RuCp2 adsorbed on α-quartz SiO2(0001) with 9.7 geminal silanols per nm², coverage 0.70 per nm², intact
functional: r²SCAN+rVV10
remark: this method missed its lab check
ΔE<sub>ads</sub> (negative means binding): -0.59 eV

Zr(NEtMe)4 adsorbed on bare α-Al2O3(0001), non-dissociative adsorption, θ = 0.73 nm⁻²
functional: HSE06-D3//r²SCAN+rVV10
remark: not checked against measurements
ΔE<sub>ads</sub> (negative means binding): -6.66 eV

MoO<sub>2</sub>Cl<sub>2</sub> on the 2×1 reconstructed Si(100) surface terminated by one Cl per dimer atom, non-dissociative adsorption, θ = 0.85 nm⁻²
functional: rev-vdW-DF2//r²SCAN+rVV10
remark: not checked against measurements; at best metastable, as a reacted form is lower in r2SCAN+rVV10
ΔE<sub>ads</sub> (negative means binding): -0.26 eV

Si(CH3)3(OH) adsorbed on Ru(0001)
functional: rev-vdW-DF2
remark: this method missed its lab check
binding energy to the surface (negative if bound): -0.90 eV
formation energy (gas-phase reference states: CH<sub>4</sub>, SiH<sub>4</sub>, H<sub>2</sub>O, H<sub>2</sub>): -1.05 eV

acetic acid adsorbed on amorphous HfO2 with 6.7 F per nm², non-dissociative adsorption, θ = 0.84 nm⁻²
functional: RPBE-D3//r²SCAN+rVV10
remark: not checked against measurements; one small patch, and a learned potential made the glass; the surface is metastable, as it has a lower form; at best metastable, as a reacted form is lower in r2SCAN+rVV10; a bond of the surface opens
ΔE<sub>ads</sub> (negative means binding): -1.26 eV